DFT-HSE06 predicts that C_i near the SiO2/4H-SiC(0001) and (000-1) interfaces (structure model 3) (interface 2, 4H-SiC C face (000-1) against amorphous SiO2, 0.6 Å into the SiO2, coordinated by 1 C and 1 O at q = +2, by 1 C, 1 H, 1 O and 1 Si at q = -2) (remark: one site in one model; a metastable level; includes a wider rearrangement of the stack; this method missed its lab check) has a +2/+1 trap level above the valence band edge of 4H-SiC of 0.97 eV, a (+2/+1) level below E_C of 4H-SiC of 2.16 eV, an ε(+2/+1) − E_VBM, a-SiO2 of 3.59 eV, a depth of the (+2/+1) defect level below the conduction band edge of amorphous SiO2 of 3.88 eV, a +1/0 trap level above the valence band edge of 4H-SiC of 0.32 eV and a (+1/0) level below E_C of 4H-SiC of 2.82 eV.